Calculated properties

Sc₅AgS₈ (F4̄3m) was studied in r2SCAN (remark: signs depend on the cell's orientation), where its Pockels coefficient (r41) equals -0.64 pm/V.
CoBaN₃ (C2/m) was studied in HSE06, where its electronic permittivity equals 5.79, its refractive index equals 2.41, its birefringence equals 1.249, its reflectance below the gap equals 0.170 and its electronic polarisability equals 13.8 Å³ per formula unit.